Formula; Symmetry; System; Theory; Strain energy per atom [meV/atom]; σ_uniaxial (tensile > 0) [GPa]
Zn₃Ga₂Se₆; R3; +2% uniaxial strain parallel to [0001]; LDA; 2.702; 2.069
GeSi₅; Imm2; +1% uniaxial strain parallel to [001]; MACE-MPA-0 (machine-learned potential); 0.533; 0.837